Computed values

- YCu4Ga (Cmmm, orthorhombic): LDA formation enthalpy -0.3 eV per atom
- Mg2Zn3CdSe2Te4 (C2, monoclinic): LDA (remark: doubtful: it includes the strain energy of another functional's geometry) formation enthalpy -0.6 eV per atom